According to r2SCAN, a nearest-neighbor Sc_Zr–Nb_Zr pair in baddeleyite (zirconia) has an association energy for (Nb_Zr-Sc_Zr)^× formed from Nb_Zr^• + Sc_Zr′ (isolated defects minus complex) of 0.25 eV, an association energy for (Nb_Zr-Sc_Zr)′ formed from Nb_Zr^× + Sc_Zr′ (isolated defects minus complex) of 0.04 eV and an association energy for (Nb_Zr-Sc_Zr)′′ formed from Nb_Zr′ + Sc_Zr′ (isolated defects minus complex) of -0.14 eV.
At the HSE06 level, a nearest-neighbor Si_As–N_As pair in cubic gallium arsenide shows an association energy for (N_As-Si_As)′ formed from N_As^× + Si_As′ (isolated defects minus complex) of 0.02 eV.
According to HSE06, Ga on Hf's site next to a vacancy of O in HfZrO4 (Pc) (an ordered alloy) has an association energy for (Ga_Hf-V_O)^•• formed from Ga_Hf^× + V_O^•• (isolated defects minus complex) of 0.78 eV, an association energy for (Ga_Hf-V_O)^• formed from Ga_Hf′ + V_O^•• (isolated defects minus complex) of 1.13 eV, an association energy for (Ga_Hf-V_O)′ formed from Ga_Hf′ + V_O^× (isolated defects minus complex) of 1.27 eV, an association energy for (Ga_Hf-V_O)′′ formed from Ga_Hf′ + V_O′ (isolated defects minus complex) of 1.27 eV and an association energy for (Ga_Hf-V_O)′′′ formed from Ga_Hf′ + V_O′′ (isolated defects minus complex) of 1.38 eV.
At the HSE06 level, a nearest-neighbor Si_Ga–S_N pair in wurtzite gallium nitride (P6_3mc, hexagonal) shows an association energy for Fermi energy at the valence band edge (isolated defects minus complex) of -0.76 eV, an association energy for Fermi energy at mid-gap (isolated defects minus complex) of -0.76 eV, an association energy for Fermi energy at the conduction band edge (isolated defects minus complex) of -0.76 eV and an association energy for neutral defects (isolated defects minus complex) of -0.76 eV.
According to HSE06, a nearest-neighbor V_Al–Ca_La pair in rhombohedral lanthanum aluminate (R-3c, rhombohedral) (remark: the host may rearrange around Ca_La–v_Al(+1); a lower state of Ca_La–v_Al(+1) may be missing; the host may rearrange around v_Al(+2); a lower state of v_Al(+2) may be missing) has an association energy for (Ca_La-V_Al)^• formed from Ca_La′ + V_Al^•• (isolated defects minus complex) of 1.45 eV.
At the HSE06 level, N on C's site next to O on C's site in 3C-SiC (F-43m) shows an association energy for (N_C-O_C)^••• formed from N_C^• + O_C^•• (isolated defects minus complex) of -0.88 eV, an association energy for (N_C-O_C)^•• formed from N_C^• + O_C^• (isolated defects minus complex) of -0.50 eV and an association energy for (N_C-O_C)^• formed from N_C^• + O_C^× (isolated defects minus complex) of -0.17 eV.
At the r2SCAN level, Al on Ge's site next to P on Ge's site in diamond-cubic Ge (Fd-3m) shows an association energy for (Al_Ge-P_Ge)^× formed from Al_Ge′ + P_Ge^• (isolated defects minus complex) of 0.66 eV.
At the HSE06 level, a nearest-neighbor N_Te–Cl_Te pair in zinc-blende ZnTe shows an association energy for (Cl_Te-N_Te)^× formed from Cl_Te^• + N_Te′ (isolated defects minus complex) of 0.54 eV.